First-principles data

Si2CN4 (Aea2), Pt on C's site by r2SCAN with HSE06 band edges (remark: the carriers may be the host's own; a charge may not be stable) => lowest thermodynamically stable charge state -4 e